Computed values

Crystal & Theory & Remark & ΔE per atom for adding monolayer 1 from unstrained bulk metal (< 0 for wetting) [eV] & Layer-resolved formation energy per atom, ML 2, relative to unstrained bulk metal [eV] & Layer-resolved formation energy per atom, ML 3, relative to unstrained bulk metal [eV] & Change in surface free energy from the first ML at 0 K, with the metal chemical potential set to the bulk metal [J/m²] & −E_ads per atom for the first monolayer, relative to free atoms (positive = bound) [eV] & First-monolayer subsurface energy relative to the surface overlayer, per atom (negative if burial is favoured) [eV] \\
\hline
pseudomorphic Zr overlayer on Ti(0001) & r2SCAN+rVV10 & this method missed its lab check on wetting; the slab's magnetism may be an artefact & 0.17 & 0.19 & 0.17 & 0.37 & 5.79 & 0.21 \\
pseudomorphic Ru overlayer on Ta(100) & RPBE & the same calculation in r2SCAN+rVV10 missed its lab check on wetting & -0.88 & 0.87 & 0.57 & -1.27 & 6.86 & 0.51 \\